Simulation summary

With HSE06 ΔSCF on r2SCAN+rVV10 geometries, we obtain for a Hf atom (in C6H15HfN2; bonded to 2 N and C, and to 2 O of the surface) of the adsorbed product of the step O-Hf(NEtMe)3* → O-Hf(NEtMe)(NMeCHMe)* + HNEtMe (earlier: Hf(NEtMe)4 binds at O-H and loses NEtMe as HNEtMe) on hydroxylated monoclinic HfO2(-111) surface (2.3 terminal OH/nm², 2.3 bridging OH/nm²) (surface coverage 0.76 nm⁻²) (remark: its lab check passed, but had no case like this; the product may have lower forms; less sure for a transition metal in a compound) a XPS chemical shift of Hf 4f7/2 from the substrate component of -0.92 eV.